DFT results

[r2SCAN + spin-orbit coupling] BaY2Si2O7F2 (space group P-1), holes (remark: The holes are so heavy that they may hop rather than move in bands, which the calculation assumes): 600 K Seebeck coefficient when doped to 1e+18 carriers per cubic centimeter = 738 uV/K, 600 K Seebeck coefficient when doped to 1e+19 carriers per cubic centimeter = 539 uV/K, 600 K Seebeck coefficient when doped to 1e+20 carriers per cubic centimeter = 340 uV/K, 600 K Seebeck coefficient when doped to 1e+21 carriers per cubic centimeter = 134 uV/K
[r2SCAN + spin-orbit coupling] SrZnBi2 (space group #139), conduction electrons (remark: The undoped crystal's own electrons and holes change the coefficient by 10 μV/K or more up to 10²⁰ per cm³ at 300 K, up to 10²¹ at 600 K and up to 10²¹ at 900 K, and the second set's often at heavier doping and lower temperature too. Those values hang on the overlap, and on giving electrons and holes the same relaxation time. r2SCAN can close a real gap. HSE06 gives these bands no gap): 600 K Seebeck coefficient when doped to 1e+18 carriers per cubic centimeter = -46 uV/K, 600 K Seebeck coefficient when doped to 1e+19 carriers per cubic centimeter = -48 uV/K, 600 K Seebeck coefficient when doped to 1e+20 carriers per cubic centimeter = -59 uV/K, 600 K Seebeck coefficient when doped to 1e+21 carriers per cubic centimeter = -74 uV/K
[HSE06 + spin-orbit coupling] MgHgSe2 (space group Cm), holes: 600 K Seebeck coefficient when doped to 1e+18 carriers per cubic centimeter = 612 uV/K, 600 K Seebeck coefficient when doped to 1e+19 carriers per cubic centimeter = 416 uV/K, 600 K Seebeck coefficient when doped to 1e+20 carriers per cubic centimeter = 235 uV/K, 600 K Seebeck coefficient when doped to 1e+21 carriers per cubic centimeter = 96 uV/K
[r2SCAN + spin-orbit coupling] HgC12N6H8Br2 (space group P-1), holes (remark: The undoped crystal's own electrons and holes change the coefficient by 10 μV/K or more up to 10¹⁸ per cm³ at 900 K, and the second set's often at heavier doping and lower temperature too. Those values hang on the gap, and on giving electrons and holes the same relaxation time. r2SCAN usually makes a gap too narrow. HSE06 gives these bands a gap of 2.51 eV): 600 K Seebeck coefficient when doped to 1e+18 carriers per cubic centimeter = 713 uV/K, 600 K Seebeck coefficient when doped to 1e+19 carriers per cubic centimeter = 514 uV/K, 600 K Seebeck coefficient when doped to 1e+20 carriers per cubic centimeter = 316 uV/K, 600 K Seebeck coefficient when doped to 1e+21 carriers per cubic centimeter = 118 uV/K
[HSE06 + spin-orbit coupling] MoCoB (space group #62), p-type carriers: 600 K Seebeck coefficient when doped to 1e+18 carriers per cubic centimeter = 5 uV/K, 600 K Seebeck coefficient when doped to 1e+19 carriers per cubic centimeter = 5 uV/K, 600 K Seebeck coefficient when doped to 1e+20 carriers per cubic centimeter = 7 uV/K, 600 K Seebeck coefficient when doped to 1e+21 carriers per cubic centimeter = 19 uV/K
[HSE06 + spin-orbit coupling] Ca2ZnO3 (space group #36), p-type carriers: 600 K Seebeck coefficient when doped to 1e+18 carriers per cubic centimeter = 809 uV/K, 600 K Seebeck coefficient when doped to 1e+19 carriers per cubic centimeter = 611 uV/K, 600 K Seebeck coefficient when doped to 1e+20 carriers per cubic centimeter = 412 uV/K, 600 K Seebeck coefficient when doped to 1e+21 carriers per cubic centimeter = 210 uV/K
[r2SCAN + spin-orbit coupling] CsNa2BO3 (space group #59), conduction electrons: 600 K Seebeck coefficient when doped to 1e+18 carriers per cubic centimeter = -477 uV/K, 600 K Seebeck coefficient when doped to 1e+19 carriers per cubic centimeter = -282 uV/K, 600 K Seebeck coefficient when doped to 1e+20 carriers per cubic centimeter = -112 uV/K
[HSE06 + spin-orbit coupling] Y3InC (space group Pm-3m), holes: 600 K Seebeck coefficient when doped to 1e+18 carriers per cubic centimeter = -31 uV/K, 600 K Seebeck coefficient when doped to 1e+19 carriers per cubic centimeter = -29 uV/K, 600 K Seebeck coefficient when doped to 1e+20 carriers per cubic centimeter = 5 uV/K, 600 K Seebeck coefficient when doped to 1e+21 carriers per cubic centimeter = 70 uV/K
[r2SCAN + spin-orbit coupling] cubic Si3N4, conduction electrons: 600 K Seebeck coefficient when doped to 1e+18 carriers per cubic centimeter = -560 uV/K, 600 K Seebeck coefficient when doped to 1e+19 carriers per cubic centimeter = -363 uV/K, 600 K Seebeck coefficient when doped to 1e+20 carriers per cubic centimeter = -177 uV/K, 600 K Seebeck coefficient when doped to 1e+21 carriers per cubic centimeter = -52 uV/K
[HSE06 + spin-orbit coupling] Zn2Ti3O8 (space group #12), conduction electrons: 600 K Seebeck coefficient when doped to 1e+18 carriers per cubic centimeter = -663 uV/K, 600 K Seebeck coefficient when doped to 1e+19 carriers per cubic centimeter = -465 uV/K, 600 K Seebeck coefficient when doped to 1e+20 carriers per cubic centimeter = -272 uV/K, 600 K Seebeck coefficient when doped to 1e+21 carriers per cubic centimeter = -115 uV/K
[r2SCAN + spin-orbit coupling] Ba2CaSnSe4 (space group #10), conduction electrons: 600 K Seebeck coefficient when doped to 1e+18 carriers per cubic centimeter = -598 uV/K, 600 K Seebeck coefficient when doped to 1e+19 carriers per cubic centimeter = -401 uV/K, 600 K Seebeck coefficient when doped to 1e+20 carriers per cubic centimeter = -214 uV/K, 600 K Seebeck coefficient when doped to 1e+21 carriers per cubic centimeter = -76 uV/K
[r2SCAN + spin-orbit coupling] AgCuTiTe3 (space group #12), conduction electrons (remark: The undoped crystal's own electrons and holes change the coefficient by 10 μV/K or more up to 10¹⁹ per cm³ at 300 K, up to 10²⁰ at 600 K and up to 10²¹ at 900 K, and the second set's often at heavier doping and lower temperature too. Those values, of which some even have their sign reversed, hang on the gap, and on giving electrons and holes the same relaxation time. r2SCAN usually makes a gap too narrow. HSE06 gives these bands a gap of 0.46 eV): 600 K Seebeck coefficient when doped to 1e+18 carriers per cubic centimeter = 39 uV/K, 600 K Seebeck coefficient when doped to 1e+19 carriers per cubic centimeter = 23 uV/K, 600 K Seebeck coefficient when doped to 1e+20 carriers per cubic centimeter = -104 uV/K, 600 K Seebeck coefficient when doped to 1e+21 carriers per cubic centimeter = -59 uV/K
[r2SCAN + spin-orbit coupling] Ba2AuInO4 (space group #123), conduction electrons: 600 K Seebeck coefficient when doped to 1e+18 carriers per cubic centimeter = -659 uV/K, 600 K Seebeck coefficient when doped to 1e+19 carriers per cubic centimeter = -461 uV/K, 600 K Seebeck coefficient when doped to 1e+20 carriers per cubic centimeter = -267 uV/K, 600 K Seebeck coefficient when doped to 1e+21 carriers per cubic centimeter = -95 uV/K
[HSE06 + spin-orbit coupling] BaMgSi (space group #62), p-type carriers: 600 K Seebeck coefficient when doped to 1e+18 carriers per cubic centimeter = 168 uV/K, 600 K Seebeck coefficient when doped to 1e+19 carriers per cubic centimeter = 383 uV/K, 600 K Seebeck coefficient when doped to 1e+20 carriers per cubic centimeter = 228 uV/K, 600 K Seebeck coefficient when doped to 1e+21 carriers per cubic centimeter = 69 uV/K
[r2SCAN + spin-orbit coupling] C8H6CdCl2N4 (space group Cmcm), holes: 600 K Seebeck coefficient when doped to 1e+18 carriers per cubic centimeter = 744 uV/K, 600 K Seebeck coefficient when doped to 1e+19 carriers per cubic centimeter = 546 uV/K, 600 K Seebeck coefficient when doped to 1e+20 carriers per cubic centimeter = 348 uV/K, 600 K Seebeck coefficient when doped to 1e+21 carriers per cubic centimeter = 150 uV/K
[HSE06 + spin-orbit coupling] K2Ag4S3 (space group #12), conduction electrons: 600 K Seebeck coefficient when doped to 1e+18 carriers per cubic centimeter = -456 uV/K, 600 K Seebeck coefficient when doped to 1e+19 carriers per cubic centimeter = -263 uV/K, 600 K Seebeck coefficient when doped to 1e+20 carriers per cubic centimeter = -104 uV/K